DFT results

clean Cu(111), tetrakis(dimethylamido)hafnium adsorbed on a full inhibitor layer of 2,2,6,6-tetramethyl-3,5-heptanedione (enol) (bound by Hthd → C11H19O2* + ½ H2; 1.3 per nm²), less one molecule per cell,, 1.48 nm² surface unit cell
functional: transition-state theory on r2SCAN+rVV10
remark: not checked against measurements; with estimated vibrations
Arrhenius parameter Ea of molecular desorption at 250 °C: 1.81 eV
lg(A/s⁻¹) for desorption of the undissociated molecule, T = 250 °C: 22.3
lg(k_des/s⁻¹), molecular desorption, T = 150 °C: 0.7
lg(k_des/s⁻¹), molecular desorption, T = 250 °C: 4.9
lg(k_des/s⁻¹), molecular desorption, T = 350 °C: 7.6

OH-terminated amorphous HfO₂ (6.7 OH nm⁻²), tricarbonyl(trimethylenemethane)ruthenium adsorbed on a full inhibitor layer of butylphosphonic acid (bound by BuPO3H2 + OH* → PC4H10O3* + H2O; 3.3 per nm²), 1.19 nm² surface unit cell
functional: transition-state theory on HSE06-D3(BJ)//r2SCAN+rVV10
remark: not checked against measurements; one patch of a glass that a learned potential made; with estimated vibrations
Arrhenius parameter Ea of molecular desorption at 250 °C: 0.50 eV
lg(k_des/s⁻¹), molecular desorption, T = 150 °C: 11.6
lg(k_des/s⁻¹), molecular desorption, T = 250 °C: 12.7

bare Ru(0001), HfCl4 adsorbed on a full inhibitor layer of pyridine (bound by pyridine → pyridine*; 2.5 per nm²), 1.57 nm² cell
functional: transition-state theory on optB88-vdW//r2SCAN+rVV10
remark: not checked against measurements; the inhibitors move aside, over an unknown barrier; with estimated vibrations
Arrhenius parameter Ea of molecular desorption at 250 °C: 1.10 eV
lg(k_des/s⁻¹), molecular desorption, T = 150 °C: 4.5
lg(k_des/s⁻¹), molecular desorption, T = 250 °C: 7.0
lg(k_des/s⁻¹), molecular desorption, T = 350 °C: 8.7

amorphous Si3N4 with 4.3 NH2 and 4.3 NH per nm², pyridine adsorbed, 1.16 nm² cell
functional: transition-state theory on HSE06-D3(BJ)//r2SCAN+rVV10
remark: not checked against measurements; one patch of a glass that a learned potential made; the slab has a lower form
Arrhenius parameter Ea of molecular desorption at 250 °C: 0.60 eV
lg(k_des/s⁻¹), molecular desorption, T = 150 °C: 9.8
lg(k_des/s⁻¹), molecular desorption, T = 250 °C: 11.2
lg(k_des/s⁻¹), molecular desorption, T = 350 °C: 12.1
lg(k_des/s⁻¹), molecular desorption, T = 450 °C: 12.8

monoclinic ZrO₂(1̄11), hydroxylated (4.5 bridging OH per nm²), H2O adsorbed on a full inhibitor layer of butylphosphonic acid (bound by BuPO3H2 + OH* → PC4H10O3* + H2O; 4.5 per nm²), 1.33 nm² surface unit cell
functional: transition-state theory on HSE06-D3(BJ)//r2SCAN+rVV10
remark: r2SCAN+rVV10 missed its lab check on layers' densities and losses; the reference surface relaxed to a lower form
Arrhenius parameter Ea of molecular desorption at 250 °C: 0.24 eV
lg(k_des/s⁻¹), molecular desorption, T = 150 °C: 12.0
lg(k_des/s⁻¹), molecular desorption, T = 250 °C: 12.6
lg(k_des/s⁻¹), molecular desorption, T = 350 °C: 12.9

clean W(110), (cyclopentadienyl)tris(dimethylamido)hafnium adsorbed on a full inhibitor layer of benzenethiol (bound by PhSH → C6H5* + S* + ½ H2; 2.0 per nm²), less one molecule per cell,, 1.48 nm² surface unit cell
functional: transition-state theory on r2SCAN+rVV10
remark: not checked against measurements; with estimated vibrations
Arrhenius parameter Ea of molecular desorption at 250 °C: 1.86 eV
lg(A/s⁻¹) for desorption of the undissociated molecule, T = 250 °C: 24.0
lg(k_des/s⁻¹), molecular desorption, T = 150 °C: 1.8
lg(k_des/s⁻¹), molecular desorption, T = 250 °C: 6.0
lg(k_des/s⁻¹), molecular desorption, T = 350 °C: 8.9

clean Mo(110), MoO2Br2 adsorbed on a full inhibitor layer of acetic acid (bound by AcOH → C2H3O* + O* + ½ H2; 3.9 per nm²), 1.54 nm² surface unit cell
functional: transition-state theory on r2SCAN+rVV10
remark: not checked against measurements; with estimated vibrations
Arrhenius parameter Ea of molecular desorption at 400 °C: 2.04 eV
lg(A/s⁻¹) for desorption of the undissociated molecule, T = 400 °C: 18.2
lg(k_des/s⁻¹), molecular desorption, T = 250 °C: -1.5
lg(k_des/s⁻¹), molecular desorption, T = 400 °C: 2.9
lg(k_des/s⁻¹), molecular desorption, T = 550 °C: 5.7

amorphous SiO2 with 4.1 OH per nm², trimethylaluminium adsorbed on a full inhibitor layer of acetic acid (bound by AcOH + OH* → C2H3O2* + H2O; 3.4 per nm²), less one molecule per cell,, 1.45 nm² cell
functional: transition-state theory on optB88-vdW//r2SCAN+rVV10
remark: not checked against measurements; one patch of a glass that a learned potential made; the slab has a lower form; with estimated vibrations
Arrhenius parameter Ea of molecular desorption at 250 °C: 1.10 eV
lg(k_des/s⁻¹), molecular desorption, T = 150 °C: 5.4
lg(k_des/s⁻¹), molecular desorption, T = 250 °C: 7.9
lg(k_des/s⁻¹), molecular desorption, T = 350 °C: 9.6

clean TiN (100) facet, MoO2Cl2 adsorbed on a full inhibitor layer of thiophene (bound by thiophene → C4H3S* + ½ H2; 3.9 per nm²), 1.78 nm² surface unit cell
functional: transition-state theory on optB88-vdW//r2SCAN+rVV10
remark: not checked against measurements; its electronic state is in doubt; with estimated vibrations
Arrhenius parameter Ea of molecular desorption at 400 °C: 1.53 eV
lg(k_des/s⁻¹), molecular desorption, T = 250 °C: 4.4
lg(k_des/s⁻¹), molecular desorption, T = 400 °C: 7.7
lg(k_des/s⁻¹), molecular desorption, T = 550 °C: 9.7

non-crystalline RuO₂ skin on Ru(0001) carrying 3.8 OH groups per nm² (native oxide of ruthenium, modelled), tricarbonyl(trimethylenemethane)ruthenium adsorbed on a full inhibitor layer of (dimethylamino)trimethylsilane (bound by SiMe3(NMe2) + H* → SiC3H9* + C2H7N; 2.5 per nm²), less one molecule per cell,, 1.57 nm² surface unit cell
functional: transition-state theory on r2SCAN+rVV10
remark: not checked against measurements; one patch of a glass that a learned potential made; with estimated vibrations
Arrhenius parameter Ea of molecular desorption at 250 °C: 0.70 eV
lg(A/s⁻¹) for desorption of the undissociated molecule, T = 250 °C: 18.2
lg(k_des/s⁻¹), molecular desorption, T = 150 °C: 9.9
lg(k_des/s⁻¹), molecular desorption, T = 250 °C: 11.5
lg(k_des/s⁻¹), molecular desorption, T = 350 °C: 12.6

OH-terminated amorphous TiO₂ (4.1 OH nm⁻²), H2O adsorbed on a full inhibitor layer of butanethiol (bound by BuSH + OH* → C4H9S* + H2O; 2.7 per nm²), 1.46 nm² surface unit cell
functional: transition-state theory on ωB97M-V//r2SCAN+rVV10
remark: r2SCAN+rVV10 missed its lab check on layers' densities and losses; one patch of a glass that a learned potential made
Arrhenius parameter Ea of molecular desorption at 250 °C: 0.71 eV
lg(k_des/s⁻¹), molecular desorption, T = 150 °C: 7.4
lg(k_des/s⁻¹), molecular desorption, T = 250 °C: 9.0
lg(k_des/s⁻¹), molecular desorption, T = 350 °C: 10.1
lg(k_des/s⁻¹), molecular desorption, T = 450 °C: 10.9

Si(100)-(2×1) with one Si–OH and one Si–H per dimer and all Si–OH sites along the same edge of the row, butanethiol adsorbed, 1.18 nm² surface unit cell
functional: transition-state theory on ωB97M-V//r2SCAN+rVV10
remark: not checked against measurements
Arrhenius parameter Ea of molecular desorption at 250 °C: 0.54 eV
lg(k_des/s⁻¹), molecular desorption, T = 150 °C: 11.4
lg(k_des/s⁻¹), molecular desorption, T = 250 °C: 12.6

OH-terminated amorphous Al₂O₃ (7.2 OH nm⁻²), MoCl5 adsorbed on a full inhibitor layer of methanethiol (bound by MeSH + OH* → CH3S* + H2O; 4.5 per nm²), less one molecule per cell,, 1.11 nm² surface unit cell
functional: transition-state theory on r2SCAN+rVV10
remark: not checked against measurements; one patch of a glass that a learned potential made; the slab has a lower form; with estimated vibrations
Arrhenius parameter Ea of molecular desorption at 400 °C: 1.59 eV
lg(A/s⁻¹) for desorption of the undissociated molecule, T = 400 °C: 19.4
lg(k_des/s⁻¹), molecular desorption, T = 250 °C: 4.1
lg(k_des/s⁻¹), molecular desorption, T = 400 °C: 7.5
lg(k_des/s⁻¹), molecular desorption, T = 550 °C: 9.7

NH₂/OH/NH-terminated amorphous Si₂N₂O (1.7, 3.4 and 3.4 groups/nm², respectively), aniline adsorbed, 1.18 nm² surface unit cell
functional: transition-state theory on rev-vdW-DF2//r2SCAN+rVV10
remark: not checked against measurements; one patch of a glass that a learned potential made; the slab has a lower form
Arrhenius parameter Ea of molecular desorption at 250 °C: 0.64 eV
lg(k_des/s⁻¹), molecular desorption, T = 150 °C: 9.6
lg(k_des/s⁻¹), molecular desorption, T = 250 °C: 11.0
lg(k_des/s⁻¹), molecular desorption, T = 350 °C: 12.0
lg(k_des/s⁻¹), molecular desorption, T = 450 °C: 12.7

bare cubic TaN(100), distorted, methoxo(methyl)bis(methylcyclopentadienyl)hafnium adsorbed, 1.54 nm² surface unit cell
functional: transition-state theory on optB88-vdW//r2SCAN+rVV10
remark: not checked against measurements; a structure isn't fully relaxed; its electronic state is in doubt; the ideal slab's distortion is peculiar to this cell
Arrhenius parameter Ea of molecular desorption at 250 °C: 1.98 eV
lg(k_des/s⁻¹), molecular desorption, T = 150 °C: -2.1
lg(k_des/s⁻¹), molecular desorption, T = 250 °C: 2.5
lg(k_des/s⁻¹), molecular desorption, T = 350 °C: 5.5
lg(k_des/s⁻¹), molecular desorption, T = 450 °C: 7.7

pristine C54-TiSi₂(001), HfCl4 adsorbed on a full inhibitor layer of bis(dimethylamino)dimethylsilane (bound by SiMe2(NMe2)2 → SiC4H12N* + C2H6N*; 1.3 per nm²), less one molecule per cell,, 1.57 nm² surface unit cell
functional: transition-state theory on r2SCAN+rVV10
remark: not checked against measurements; the slab has a lower form; with estimated vibrations
Arrhenius parameter Ea of molecular desorption at 250 °C: 3.79 eV
lg(A/s⁻¹) for desorption of the undissociated molecule, T = 250 °C: 17.6
lg(k_des/s⁻¹), molecular desorption, T = 150 °C: -27.5
lg(k_des/s⁻¹), molecular desorption, T = 250 °C: -18.8
lg(k_des/s⁻¹), molecular desorption, T = 350 °C: -13.0

OH-terminated amorphous Ta₂O₅ (4.7 OH nm⁻²), MoCl5 adsorbed on a full inhibitor layer of acetic acid (bound by AcOH + OH* → C2H3O2* + H2O; 3.9 per nm²), 1.27 nm² surface unit cell
functional: transition-state theory on r2SCAN+rVV10
remark: not checked against measurements; one patch of a glass that a learned potential made; the slab has a lower form; with estimated vibrations
Arrhenius parameter Ea of molecular desorption at 400 °C: 1.31 eV
lg(A/s⁻¹) for desorption of the undissociated molecule, T = 400 °C: 16.9
lg(k_des/s⁻¹), molecular desorption, T = 250 °C: 4.2
lg(k_des/s⁻¹), molecular desorption, T = 400 °C: 7.1
lg(k_des/s⁻¹), molecular desorption, T = 550 °C: 8.9

bare Ge(100) slab with buckled Ge–Ge dimers in p(2×2) periodicity, GeCl4 adsorbed, 1.28 nm² surface unit cell
functional: transition-state theory on r2SCAN+rVV10
Arrhenius parameter Ea of molecular desorption at 250 °C: 0.36 eV
lg(A/s⁻¹) for desorption of the undissociated molecule, T = 250 °C: 15.7
lg(k_des/s⁻¹), molecular desorption, T = 150 °C: 11.5
lg(k_des/s⁻¹), molecular desorption, T = 250 °C: 12.3
lg(k_des/s⁻¹), molecular desorption, T = 350 °C: 12.8

OH-terminated amorphous InGaZnO₄ (6.9 OH nm⁻²), tetrakis(dimethylamido)hafnium adsorbed on a full inhibitor layer of aniline (bound by aniline + OH* → C6H6N* + H2O; 4.3 per nm²), less one molecule per cell,, 1.16 nm² surface unit cell
functional: transition-state theory on r2SCAN+rVV10
remark: not checked against measurements; one patch of a glass that a learned potential made; the slab has a lower form; with estimated vibrations
Arrhenius parameter Ea of molecular desorption at 250 °C: 0.80 eV
lg(A/s⁻¹) for desorption of the undissociated molecule, T = 250 °C: 19.1
lg(k_des/s⁻¹), molecular desorption, T = 150 °C: 9.5
lg(k_des/s⁻¹), molecular desorption, T = 250 °C: 11.4
lg(k_des/s⁻¹), molecular desorption, T = 350 °C: 12.6

a-MoO₃ with 4.1 OH/nm² (Mo native oxide model), tetrakis(dimethylamido)hafnium adsorbed on a full inhibitor layer of aniline (bound by aniline + OH* → C6H6N* + H2O; 2.7 per nm²), less one molecule per cell,, 1.46 nm² surface unit cell
functional: transition-state theory on HSE06-D3(BJ)//r2SCAN+rVV10
remark: not checked against measurements; one patch of a glass that a learned potential made; with estimated vibrations
Arrhenius parameter Ea of molecular desorption at 250 °C: 1.79 eV
lg(k_des/s⁻¹), molecular desorption, T = 150 °C: -1.0
lg(k_des/s⁻¹), molecular desorption, T = 250 °C: 3.2
lg(k_des/s⁻¹), molecular desorption, T = 350 °C: 5.9

Cu₂O(100) with 5.6 bridging OH/nm² (model of native copper oxide), tricarbonyl(trimethylenemethane)ruthenium adsorbed on a full inhibitor layer of bis(dimethylamino)dimethylsilane (bound by SiMe2(NMe2)2 + H* → SiC4H12N* + C2H7N; 1.4 per nm²), less one molecule per cell,, 1.43 nm² surface unit cell
functional: transition-state theory on r2SCAN+rVV10
remark: not checked against measurements; with estimated vibrations
Arrhenius parameter Ea of molecular desorption at 250 °C: 0.67 eV
lg(A/s⁻¹) for desorption of the undissociated molecule, T = 250 °C: 17.6
lg(k_des/s⁻¹), molecular desorption, T = 150 °C: 9.6
lg(k_des/s⁻¹), molecular desorption, T = 250 °C: 11.1
lg(k_des/s⁻¹), molecular desorption, T = 350 °C: 12.2

clean Pt(111), MoO2Cl2 adsorbed on a full inhibitor layer of butanethiol (bound by BuSH → C4H9S* + ½ H2; 5.4 per nm²), less one molecule per cell,, 1.67 nm² surface unit cell
functional: transition-state theory on r2SCAN+rVV10
remark: not checked against measurements; it binds more strongly between the inhibitors; rates may be too high at low temperature; the adsorbed precursor is ionized, so this holds only at about one per cell; with estimated vibrations
Arrhenius parameter Ea of molecular desorption at 400 °C: 0.93 eV
lg(A/s⁻¹) for desorption of the undissociated molecule, T = 400 °C: 16.4
lg(k_des/s⁻¹), molecular desorption, T = 250 °C: 7.4
lg(k_des/s⁻¹), molecular desorption, T = 400 °C: 9.5
lg(k_des/s⁻¹), molecular desorption, T = 550 °C: 10.7

bare WC(0001), ending in W, bis(ethylcyclopentadienyl)ruthenium adsorbed on a full inhibitor layer of aniline (bound by aniline → C6H6N* + ½ H2; 3.4 per nm²), 0.88 nm² surface unit cell
functional: transition-state theory on rev-vdW-DF2//r2SCAN+rVV10
remark: not checked against measurements; crowded by its periodic images; with estimated vibrations
Arrhenius parameter Ea of molecular desorption at 250 °C: 0.83 eV
lg(k_des/s⁻¹), molecular desorption, T = 150 °C: 8.4
lg(k_des/s⁻¹), molecular desorption, T = 250 °C: 10.3
lg(k_des/s⁻¹), molecular desorption, T = 350 °C: 11.5